Simulation summary

Task: estimate the rev-vdW-DF2 result for an ordered monolayer of the thiol C12H10S (R-SH → RS* + ½ H2, R = biphenyl-4-yl) on bare Ni(111) (3.85 molecules per nm², 2 per cell).
Answer: average number of bonds formed with the substrate 3 per molecule and avg. bond length, adsorbate S to substrate Ni 2.22 Å